## dissociation of adsorbed CH₃CH₂CH₃ into adsorbed CH₃CH₂CH₂ and adsorbed H on the Si-terminated (021) surface of C49-TiSi₂ (indexed with a < c < b)
harmonic transition-state theory on RPBE//rev-vdW-DF2 results
log10 of the reverse rate constant in s⁻¹ at 300 °C, per site at unit coverages: -2.7
base-10 logarithm of the reactive sticking coefficient at 300 °C: -18.7

## reaction MoCpN(CO)* → MoCp(CO)* + N* on Mo(110)
harmonic transition-state theory on RPBE//rev-vdW-DF2 results
remark: close to its periodic image, so may depend on the cell's size
log10 of the reverse rate constant in s⁻¹ at 300 °C, per site at unit coverages: 13.1

## elementary step Al(C₂H₅)₂* + TaI₅* → Al(C₂H₅)₂I* + TaI₄* on Al-terminated Al₃Ta(110)
harmonic transition-state theory on r2SCAN+rVV10//rev-vdW-DF2 results
remark: the same calculation in rev-vdW-DF2 missed its lab check on barriers; further bonds break past the saddle
log10 of the reverse rate constant in s⁻¹ at 300 °C, per site at unit coverages: -0.5

## the reaction Ru(CH2C(CH)CH2)(CO)3* → Ru(CO)3* + CH2C(CH)CH2* on Ru(10-11)
harmonic transition-state theory on rev-vdW-DF2 results
remark: this method missed its lab check on barriers; a ligand is bound by another atom than usual; only an estimate, as no saddle converged
log10 of the reverse rate constant in s⁻¹ at 300 °C, per site at unit coverages: 8.5

## the reaction SiBr2N(CH3)2* → SiBrN(CH3)2* + Br* on Si-terminated hexagonal MoSi2(10-11)
harmonic transition-state theory on optB88-vdW//rev-vdW-DF2 results
remark: the same calculation in rev-vdW-DF2 missed its lab check on barriers; the surface itself rearranges
log10 of the reverse rate constant in s⁻¹ at 300 °C, per site at unit coverages: 5.5

## formation of MoO₂(NH)Br* and Br* from MoO₂(NH)Br₂* on the Mo/N-terminated β-Mo₂N(001) slab
harmonic transition-state theory on RPBE//rev-vdW-DF2 results
remark: the program warned about an electronic state
log10 of the reverse rate constant in s⁻¹ at 300 °C, per site at unit coverages: 3.8